First-principles data

CsRb5Br6 (space group C2/m) was studied in r2SCAN+rVV10, where its electron effective mass equals 0.39 mₑ.

Within r2SCAN, cubic perovskite RbHgF3 (space group Pm-3m) is found to have an electron effective mass of 0.37 mₑ.

RbAuSe (space group Cmcm) was studied in r2SCAN+rVV10, where its electron effective mass equals 0.41 mₑ.

Ni2CoCl6 (space group C2/m) was studied in r2SCAN+U+rVV10, where its electron effective mass equals 33.00 mₑ.